When Fe2Pt2O7 in Fd-3m is calculated with r²SCAN+U, the electron density of states mass is 1.8 m_e, the effective density of conduction states at 300 K is 5.8e+19 per cm³, the distance to the next conduction band of its spin is 0.15 eV, the hole mass is 2.8 m_e, the hole density of states mass is 3.8 m_e and the effective density of valence states at 300 K is 1.8e+20 per cm³.